First-principles data

Mg3Se2S (Pm) by DFT (r2SCAN) => electron effective mass m* 0.24 mₑ
ordered Al0.25Ga0.75SI (Cm) by DFT (LDA) => electron effective mass m* 0.32 mₑ
Rb2CdZn2S4 (C2/m) by DFT-PBEsol => electron effective mass m* 0.24 mₑ
K4AgAuBr10 (P4mm) by hybrid DFT (HSE06) (remark: doubtful) => electron effective mass m* 0.23 mₑ
YHOSe (P2_1/m) by r2SCAN+D3(BJ)-ATM => electron effective mass m* 1.44 mₑ
platinum disulfide (R-3m) by TASK (remark: doubtful) => electron effective mass m* 0.40 mₑ
Fr3Cu3Sb2 (R-3m) by r2SCAN+SOC => electron effective mass m* 0.36 mₑ
ordered Ba0.25Sr0.25Ca0.5Zr0.5Ti0.5O3 (R3m) by DFT-PBEsol => electron effective mass m* 0.96 mₑ
NbCl3Br (C2/m) by r2SCAN+D3(BJ) => electron effective mass m* 2.20 mₑ
TaV5N10 (Cm) by rMS-RPBEl (remark: doubtful) => electron effective mass m* 0.51 mₑ
SiBiTe3 (P-31m) by HSE06+D3(BJ) => electron effective mass m* 0.20 mₑ
Cd4ZnHgS6 (Cm) by optB88-vdW => electron effective mass m* 0.10 mₑ